DFT results

Task: estimate the r2SCAN+rVV10 result for double-layer CrCl3.
Answer: separation energy per unit area 0.197 J m⁻², shear stiffness K_s 10.6 GPa/nm and interlayer gap d_gap (nucleus to nucleus) 3.10 Å

Task: estimate the r2SCAN+rVV10 result for Fm-3m Pt(100) on P21/m ZrSe3(001).
Answer: shortest distance across the interface 2.39 Å and interface dipole potential step ΔV 0.956 eV

Task: estimate the r2SCAN+rVV10 result for Cmcm TaB(010) on F-43m LiAlSi(110) (remark: this method failed a lab check: work of separation).
Answer: work of separation per unit area 3.70 J m⁻²

Task: estimate the r2SCAN+rVV10 with HSE06 band edges result for P21/c La2SiO5(010) on R-3m Ca2AsI(10-14).
Answer: VBO (La2SiO5 relative to Ca2AsI) -3.10 eV and CBO (La2SiO5 relative to Ca2AsI) 1.04 eV

Q: What does DFT (r2SCAN) give for La5Ga2Bi [I4/mcm]?
A: The energy liberated by reaction with solid Al is 0.80 eV per Al atom and the first-stage gravimetric Al uptake capacity is 5.2 %.

Q: What does r2SCAN+rVV10 give for Fm-3m TaC(100) on Fm-3m Au(100), fit 3?
A: The work of separation per unit area is 1.92 J m⁻², the shortest distance across the interface is 2.39 Å and the Φ(TaC) − Φ(Au) is -1.58 eV.

Q: What does r2SCAN+rVV10 with HSE06 band edges give for the hexagonal WC (10-10)/tetragonal AlInAs2 (112) [zincblende (110)] interface (remark: this method failed a lab check: a barrier's change between two metals on one substrate)?
A: The barrier height Φ_Bn is 0.401 eV and the barrier height Φ_Bp is 0.997 eV.

Task: estimate the r2SCAN+rVV10 result for Pmmn RuB2(100) on P-3m1 TiS2(0001) (remark: this method failed a lab check: work of separation).
Answer: work of separation per unit area 1.44 J m⁻²